## Al diffusion along the coincidence interface of Cu(001) with TiN(001), 13:9 coincidence cell, rotation angle 33.7°, TiN strained by 1.5% and 1.5%
r2SCAN results
remark: this method missed its lab check; an idealized interface
ΔE_sub of Al relative to the most stable Al state there: 0.00 eV
ΔE(Al_Cu–V_Cu) vs. the lowest-energy Al configuration there: 0.31 eV
ΔE of the Al interstitial or interstitialcy vs. the most stable Al configuration there: 0.47 eV

## diffusion of aluminum along a Σ7 (321)[1̄11] symmetrical tilt grain boundary in face-centered cubic rhodium
r2SCAN results
remark: this method missed its lab check
ΔE_sub of Al relative to the most stable Al state there: 0.00 eV
ΔE(Al_Rh–V_Rh) vs. the lowest-energy Al configuration there: 0.92 eV
ΔE of the Al interstitial or interstitialcy vs. the most stable Al configuration there: 0.88 eV